Computed values

At the r2SCAN level, AmRe₃O₁₂ (P6₃/m, hexagonal) shows a calculated band gap of 0.73 eV.
According to r2SCAN, CsCl-type CaTl (Pm-3m) has an electrons per atom (filled shells, Tl 6s) of 1.7, a band centre from the Fermi level (filled shells, Tl 6s) of -6.62 eV, an electrons per atom (filled shells, Tl 6p) of 2.7 and a band centre from the Fermi level (filled shells, Tl 6p) of -1.49 eV.
According to HSE06, Na₂Ni(CO₃)(PO₄) (P1, triclinic) has a calculated least direct gap of 1.14 eV.
According to r2SCAN, NiIr₄ZnGa₂ (P4/mmm, tetragonal) (remark: metallic, and in good metals electrons carry most of the heat) has a bulk over shear modulus of 2.33, a longitudinal sound speed of 4.99 km/s, a transverse sound speed of 2.60 km/s, a mean sound speed of 2.91 km/s, a Debye temperature of 365 K and a minimum lattice thermal conductivity of 1.0 W/(m K).